Formula	Space group	Case	Functional	Remark	Result
clean TiN(100) slab	-	surface Ti atom (bonded to 5 N, and to Cl of the adsorbate; level with the adsorbate-free surface's top heavy atom; one of 3 alike) beside intact adsorbed GaCl3, coverage 0.86 per nm²	r2SCAN on r2SCAN+rVV10 geometries	partly dissociated, with a bond stretched by over 18%; at best metastable, as a reacted form is lower	ground-state Bader charge of Ti 1.89 e; Bader charge on Ti in the core-hole state, including the charge of the hole 1.51 e; CLS_max − CLS_min for Ti 2p3/2 over like atoms (initial state) 0.11 eV
extra titanium atom in organosilicate glass (SiCOH) in which every Si bears one methyl group	-	charge 0, mean over cells	DFT-r2SCAN	the glass is a bond-switching model; a saddle is unconfirmed; charge or spin leaves the guest in some cells	Bader atomic charge of Ti at the TS of the hop 1.72 e; net spin moment at the migration saddle point 0.7 μ_B; nearest-neighbor distance of Ti at the transition state of migration 1.72 Å; transition-state strain energy of the glass matrix for migration 11.30 eV
Ti interstitial in a-TiB2	-	relaxed from the largest voids, mean over sites	DFT-r2SCAN	a learned potential made the glass	net Bader charge on Ti in the relaxed resting position 1.32 e; atomic volume of Ti at its relaxed site from Bader analysis 9.5 Å³; magnetic moment of Ti at rest (not at a saddle point) 0 μ_B; d_NN of Ti at its relaxed site 2.21 Å
an extra Ti atom in amorphous LaAlO3	-	charge +1, mean over cells' lowest sites	DFT-r2SCAN	a learned potential made the glass; charge or spin leaves the guest in some cells	net atomic charge of Ti from Bader analysis 1.27 e; net magnetic moment (spin) 2 μ_B
Ta5N6	P6_3/mcm	Ti diffusing interstitially	DFT-r2SCAN	-	Bader charge on Ti in the most stable configuration 1.74 e; magnetic moment of Ti in the lowest-energy state 0 μ_B; ΔV_rel (ground state) 4.5 Å³; closest Ti-N contact in the lowest-energy structure 2.14 Å
cubic indium(III) oxide	-	pair made of a Ti-on-In substitution and interstitial O, charge -1, on the In site with 6 O at 2.13 to 2.23 Å, atom: Ti with 7 O at 1.81 to 2.61 Å, part of the defect	DFT-r2SCAN	-	ground-state Bader charge of Ti 2.28 e
tetragonal SrTiO3	I4/mcm	Re on Ti's site, charge +3, atom: Ti with 6 O at 1.92 to 2.00 Å, 5.5 Å from the defect	DFT-r2SCAN	-	ground-state Bader charge of Ti 2.31 e; change in Ti Bader charge relative to the perfect crystal 0.02 e
clean (001)-oriented C54 TiSi2 surface	-	surface Ti atom (bonded to 8 Si, and to Cl of the adsorbate; 0.1 Å above the adsorbate-free surface's top heavy atom; one of 2 alike) beside intact adsorbed MoOCl4, coverage 0.64 per nm²	r2SCAN on r2SCAN+rVV10 geometries	the thin slab distorts; the surface is metastable, as it has a lower form; partly dissociated, with a bond stretched by over 18%; at best metastable, as a reacted form is lower; may include a change of magnetic state	Bader charge on Ti in the core-hole state, including the charge of the hole 0.93 e; local spin moment m_s(Ti) with the core hole present 2.09 μ_B
bare (101) surface of anatase TiO2	-	surface Ti atom (bonded to 5 O, and to O of the adsorbate; 0.7 Å below the adsorbate-free surface's top heavy atom; one of 3 alike) beside the adsorbed product of the step Ti(OiPr)4 → Ti(OiPr)3* + OiPr*, coverage 0.86 per nm²	r2SCAN on r2SCAN+rVV10 geometries	the product may have lower forms	ground-state Bader charge of Ti 2.30 e; Bader charge on Ti in the core-hole state, including the charge of the hole 2.09 e; CLS_max − CLS_min for Ti 2p3/2 over like atoms (initial state) 0.29 eV
pristine Ti(0001)	-	surface Ti atom (bonded to 12 Ti, and to Hf of the adsorbate; 0.6 Å below the adsorbate-free surface's top heavy atom) beside reacted HfCl4 (split into Cl2Hf (on Ti) and 2 × Cl (on Ti)), coverage 0.84 per nm²	r2SCAN on r2SCAN+rVV10 geometries	other products may be lower	ground-state Bader charge of Ti -0.20 e; Bader charge on Ti in the core-hole state, including the charge of the hole -0.96 e
added Ti atom in organosilicate glass (SiCOH), methyl-to-silicon ratio 2:3	-	charge +2, mean over cells' lowest sites	DFT-r2SCAN	the glass is a bond-switching model	net atomic charge of Ti from Bader analysis 1.61 e; net magnetic moment (spin) 2 μ_B
bare GaN(10-10)	-	Ti atom (bonded to 4 N, and to N of the surface) of intact adsorbed Ti(NMe2)4, coverage 1.01 per nm²	r2SCAN on r2SCAN+rVV10 geometries	partly dissociated, with a bond stretched by over 18%; less sure, as electrons probably drifted into a level that the hole pulls down	Bader charge on Ti in the core-hole state, including the charge of the hole 1.77 e; change in adsorbate Bader electron population from the ground state to the core-hole state (overestimates electron transfer) 0.47
one Ti atom on free-standing single-layer trigonal-prismatic (1H) MoS2 with one top-face S vacancy, at 2% biaxial tensile strain	-	where it lands from above	r2SCAN+rVV10	-	net atomic charge of Ti from Bader analysis 1.19 e; Hirshfeld magnetic moment of Ti 0.00 μ_B; net magnetic moment (spin) 0.0 μ_B; d_min(Ti–Mo) 2.54 Å; d_min(Ti–S) 2.67 Å
amorphous Ta39Al14N47 with one Ta atom replaced by Ti	-	mean over sites	DFT-r2SCAN	a learned potential made the glass	net atomic charge of Ti from Bader analysis 1.57 e; Bader volume of Ti 9.8 Å³; μ(Ti) 0 μ_B; distance from Ti to its nearest neighbor 2.05 Å